Calculated properties

r2SCAN+rVV10 predicts that the reaction B-O + NH3 → B-NH2 + H-O of one molecule with one B-O bond in borophosphosilicate glass (BPSG) with 3 B and 2 P atoms per 14 Si atoms (Si28B6P4O75 cell) (at one 1.37 Å bond picked for a low transition state, with the attacked B bonded to 3 O, and the leaving O to 1 B and 1 Si at an angle of 144° to the bond) (remark: barely checked against measurements; the glass is a bond-switching model; other bonds change too; probably about 0.2 eV too low, to judge by coupled cluster on molecules; the highest of 3 saddles) has a relative TS energy ΔETS (w.r.t. the gas-phase reactant and guest-free glass) of 0.32 eV and an activation energy Ea from the lowest-energy pre-reaction state at the bond of 0.85 eV.
harmonic transition-state theory on rev-vdW-DF2 gives SiHCl(ads) → SiCl(ads) + H(ads) on the W(110) surface (remark: this method missed its lab check on barriers) a log₁₀ of the forward rate constant kf (s⁻¹) at 200 °C of 13.0, a log₁₀ of the forward rate constant kf (s⁻¹) at 300 °C of 13.0, a log₁₀ of the forward rate constant kf (s⁻¹) at 400 °C of 13.1 and a log10 of the reverse rate coefficient in s⁻¹ per surface site at 300 °C, for unit coverages of the reacting species of 9.0.
r2SCAN+rVV10 gives the reaction O-H* + MoCl5 → O-MoCl4* + HCl at a full inhibitor layer of butylsilane (bound by SiH3(nBu) + H* → SiC4H11* + H2; 2.7 per nm²), less one molecule per cell, on a-Al2O3 slab with 7.2 surface OH per nm² (1.11 nm² cell) (remark: not checked against measurements; one patch of a glass that a learned potential made; the slab has a lower form) a transition-state energy referenced to the reactants at infinite separation of -0.29 eV, a barrier height measured from the adsorbed state of 0.98 eV, a transition-state energy difference between the inhibited and uninhibited surfaces (inhibited − uninhibited, each at its best site) of 1.03 eV, a ΔE_rxn (separated reactants → adsorbed products) of -0.77 eV and a reaction energy to the fully separated products, referenced to the separated reactants of -0.58 eV.
rev-vdW-DF2 gives the SiH adsorbate on the Si termination of HfSi(210) (axis convention b < c < a) a minimum Si-Si bond length between adsorbate and surface of 2.41 angstrom, a nearest surface Hf distance from adsorbate Si of 2.73 angstrom, a nearest surface Hf distance from adsorbate H of 2.06 angstrom and a length of the Si–H bond in the adsorbed state of 1.59 angstrom.
a collision-limit estimate on CCSD(T)//PBE0-D3(BJ) gives the gas-phase reaction FeF → Fe + F (remark: not checked against measurements; a ground state's spin is unsure) an upper-bound log10 k(p→∞) at 200 °C, with k in s⁻¹ of -34.4, an upper-bound log10 k(p→∞) at 300 °C, with k in s⁻¹ of -25.7 and an upper-bound log10 k(p→∞) at 400 °C, with k in s⁻¹ of -19.7.
rev-vdW-DF2//r2SCAN+rVV10 gives the reaction C6H15Si* + H2 → C6H16Si + H* at a full inhibitor layer of butyl(dimethylamino)dimethylsilane (bound by SiMe2(nBu)(NMe2) + H* → SiC6H15* + C2H7N; 0.7 per nm²) on methylated amorphous SiO2 (a model of SiOCH), with 2.8 Si-CH3 and 1.4 OH per nm² (1.45 nm² cell) (remark: r2SCAN+rVV10 missed its lab check on layers' densities and losses; one patch of a glass that a learned potential made; the slab may have a lower form) a barrier height measured from the adsorbed state of 2.50 eV, a transition-state energy referenced to the reactants at infinite separation of 2.46 eV, a ΔE_rxn (separated reactants → adsorbed products) of 1.03 eV, a reaction energy to the fully separated products, referenced to the separated reactants of 1.58 eV and a product desorption energy of 0.55 eV.
r2SCAN gives an O atom (bonded to 1 In, 1 Ga and 2 Zn; 2.71 Å from the defect) at an O vacancy (charge 0; the missing O was bonded to 1 In, 1 Ga and 1 Zn; nearest metals Zn at 1.4 Å, Ga at 1.7 Å, In at 1.9 Å, Zn at 2.8 Å and Zn at 3.4 Å) in low-density amorphous InGaZnO4 (5.53 g/cm³) (remark: not checked against measurements; a learned potential made the glass; with the core hole its sign may differ) an O 1s BE shift (initial state only) vs. mean O BE of the defect-free film of 0.10 eV and an O 1s BE shift (initial state only, same atom, defective minus pristine) of 0.14 eV.
r2SCAN+rVV10 gives polar orthorhombic (Pca21) HfO2 ((101) film at -2% biaxial strain) a unit-cell volume per cation site of 32.35 Å³, a mean polar shift of the anions from ideal fluorite positions of 0.299 angstrom and an in-plane film stress, averaged over the two in-plane directions (tensile > 0) of -8.8 GPa.
transition-state theory on rev-vdW-DF2//r2SCAN+rVV10 gives the ligand transfer F* + SiCl2(CH3)2 → Cl* + SiFCl(CH3)2, which hands Cl to the added Zr atom (originally bonded to 6 F) on β-ZrF4(100) with one added ZrF4 unit (1.54 nm² cell) (remark: r2SCAN+rVV10 missed its lab check on barriers) a common logarithm of the reaction frequency per free site in s⁻¹ at 150 °C, gas supplied at 1 Torr of -2.5, a common logarithm of the reaction frequency per free site in s⁻¹ at 250 °C, gas supplied at 1 Torr of -2.1, a common logarithm of the reaction frequency per free site in s⁻¹ at 350 °C, gas supplied at 1 Torr of -1.7, a log10 of the first-order rate constant in s⁻¹ for reaction of the adsorbed reactant at 150 °C of 4.3, a log10 of the first-order rate constant in s⁻¹ for reaction of the adsorbed reactant at 250 °C of 5.8 and a log10 of the first-order rate constant in s⁻¹ for reaction of the adsorbed reactant at 350 °C of 6.8.
r2SCAN on r2SCAN+rVV10 geometries predicts that one Cl2 molecule in fluorosilicate glass (SiOF) with 7% F (modelled as Si36F8O68) (at one cell's bottleneck, in a ring of 8 Si and 8 O atoms, centred 2.44 Å from the nearest atom of the undisturbed glass, closest contact Cl to O 2.84 Å) (remark: not checked against measurements; the glass is a bond-switching model) has a permeation energy barrier ΔE_perm (top of the easiest pathway through the glass, with the free gas as zero) of 1.28 eV and an Ea for diffusion (highest transition state on the easiest route through the glass vs. the most stable site) of 1.39 eV.
ωB97M-V/SMD//B3LYP-D4 with no outer waters predicts that aqueous-phase [GeF(OH)4]− (trigonal bipyramidal, singlet) has an intrinsic atomic orbital partial charge on germanium of 1.75 e, an IAO partial charge on coordinated F of -0.67 e, a mean partial charge per coordinated hydroxide in the intrinsic atomic orbital basis of -0.52 e and a highest IAO charge on any H atom of 0.399 e.
harmonic transition-state theory on rev-vdW-DF2 predicts that the surface reaction SiH3Br(a) → SiH3(a) + Br(a) on the Si termination of TiSi(210) (unit cell axes b < c < a) (remark: this method missed its lab check on barriers; it probably has a faster way to split) has a log₁₀ of the forward rate constant kf (s⁻¹) at 200 °C of 12.4, a log₁₀ of the forward rate constant kf (s⁻¹) at 300 °C of 12.4, a log₁₀ of the forward rate constant kf (s⁻¹) at 400 °C of 12.4, a log10 of the reverse rate coefficient in s⁻¹ per surface site at 300 °C, for unit coverages of the reacting species of 10.6 and a reactive sticking coefficient at 300 °C (log10) of 0.0.
ωB97M-V/C-PCM//B3LYP-D4 gives the aqueous cleavage of the Ge-O bond of Ge(GeH3)3-OH (a cluster model of germanium) by HF with H3O⁺ (3 further explicit waters, etchant at 1 mol/L, its parts already together, associative path) (remark: this method missed its lab check) a ΔG‡(25 °C, largest rise from reactants or any earlier minimum) of 20.8 kJ/mol and a decadic logarithm of the Eyring–Polanyi rate per bond in s⁻¹ at 25 °C with the pre-formed etchant complex at 1 mol dm⁻³ of 9.1.
r2SCAN ΔSCF on r2SCAN+rVV10 geometries predicts that a Si atom (bonded to 3 C and N) of intact adsorbed SiMe3(NMe2) on clean NiSi(010) slab (Miller indices referred to the Pnma cell with b shortest) (coverage 0.89 per nm²) (remark: not checked against measurements; the thin slab distorts; the surface is metastable, as it has a lower form) has an initial-state part of the Si 2p3/2 shift (relative to Si bonded to N and 3 C in gaseous SiMe3(NMe2), after adding the adsorbate-free surface's work function) of 2.33 eV.
RPBE on rescaled r2SCAN geometries predicts that a free-standing 0.87 nm diameter [100] nanowire of PtAl (space group P213) (20 atoms per repeat, as Al10Pt10) (remark: not checked against measurements) has an energy per atom relative to the bulk crystal at 0 K of 0.642 eV per atom and an effective surface energy γ_eff at 0 K (excess energy per nominal area) of 1.50 J m-2.
r2SCAN+rVV10 gives polar orthorhombic (Pca21) Hf0.5Zr0.5O2 with Sc on 6.25% of the cation sites and compensating vacancies on 1.56% of the O sites (stress-free, one quasi-random Hf15Zr15Sc2O63 cell) an average effective coordination number of Sc of 6.2, a d_mean(Sc), bond length of 2.137 angstrom, an average effective coordination number of Hf of 6.7, a d_mean(Hf), bond length of 2.129 angstrom, an average effective coordination number of Zr of 6.7 and a d_mean(Zr), bond length of 2.142 angstrom.